First-principles data

1. triclinic ordered CoNiSi0.5Ge1.5 (P1, No. 1), superlattice with a 2 + 2 repeat: GGA-PBE formation energy -0.33 eV per atom
2. PdPtAu2 (P-6m2), 1 + 1 superlattice: PET-OMat-S (machine-learned potential) formation energy -0.01 eV per atom